Simulation summary

r²SCAN+rVV10 predicts that Cs2Sb4S7 (C2/c, monoclinic) has a bulk elastic modulus of 20 GPa. r2SCAN predicts that Sc4AsTe3 (Pm-3m) has a bulk elastic modulus of 74 GPa. r²SCAN+rVV10 gives SrNi4Sn2 (I4/mcm, tetragonal) a bulk elastic modulus of 116 GPa. r²SCAN+U gives YCrO4F (P21/c, monoclinic) a bulk elastic modulus of 91 GPa. r²SCAN+rVV10 predicts that In2GaAs3 (I-4m2, tetragonal) has a bulk elastic modulus of 64 GPa. r2SCAN gives Ti3Se4 (C2/m, monoclinic) a bulk elastic modulus of 68 GPa. r2SCAN gives rhombohedral Ca3SiO5 a bulk elastic modulus of 109 GPa. r2SCAN gives AuZn3 (Pm-3n) a bulk elastic modulus of 117 GPa. r2SCAN predicts that Hf3Ru2 (I4/mmm, tetragonal) has a bulk elastic modulus of 179 GPa. r2SCAN predicts that Ba8La (I4/mmm, tetragonal) has a bulk elastic modulus of 9 GPa. r2SCAN gives L12 Cu3Ag (Pm-3m, cubic) a bulk elastic modulus of 142 GPa. r2SCAN gives Mg3Ni2Ge (Fd-3m) a bulk elastic modulus of 93 GPa. r2SCAN gives Pm5Ag3 (I4/mcm, tetragonal) a bulk elastic modulus of 48 GPa. r2SCAN predicts that Sc2In2S (R-3m, rhombohedral) has a bulk elastic modulus of 68 GPa. r²SCAN+rVV10 gives PdSeS (P212121) a bulk elastic modulus of 49 GPa. r2SCAN predicts that Pd5InAl2 (I4/mmm, tetragonal) has a bulk elastic modulus of 159 GPa. r2SCAN gives Sc7Cu2Te2 (Imm2, orthorhombic) a bulk elastic modulus of 74 GPa. r2SCAN gives Mn5B3 (I4/mcm, tetragonal) a bulk elastic modulus of 192 GPa. r²SCAN+rVV10 gives LaFeSi (P4/nmm) a bulk elastic modulus of 66 GPa. r²SCAN+rVV10 gives ZnAlON (Pca21) a bulk elastic modulus of 180 GPa. r²SCAN+rVV10 gives LaGaTe2 (Cmcm, orthorhombic) a bulk elastic modulus of 49 GPa. r2SCAN gives Cr3SiB4 (Pmmm, orthorhombic) a bulk elastic modulus of 273 GPa. r2SCAN gives TiVB3 (Cmcm, orthorhombic) a bulk elastic modulus of 272 GPa. r2SCAN predicts that MgFe2PdO6 (R3) has a bulk elastic modulus of 195 GPa. r2SCAN gives Mo6Fe11C5 (C2/m) a bulk elastic modulus of 210 GPa. r2SCAN predicts that DyCo3Si2 (Imma, orthorhombic) has a bulk elastic modulus of 185 GPa. r2SCAN predicts that B19 WIr has a bulk elastic modulus of 359 GPa. r2SCAN gives Ba2YAg5Se6 (C2/m, monoclinic) a bulk elastic modulus of 50 GPa. r²SCAN+rVV10 predicts that Pb3Tb14Se24 (C2) has a bulk elastic modulus of 66 GPa. r2SCAN predicts that CaMg5O6 (C2/m, monoclinic) has a bulk elastic modulus of 154 GPa. r²SCAN+rVV10 predicts that Ga4Se3 (Pnnm, orthorhombic) has a bulk elastic modulus of 37 GPa. r²SCAN+rVV10 predicts that Sb3AsTe3 (R-3m, rhombohedral) has a bulk elastic modulus of 36 GPa.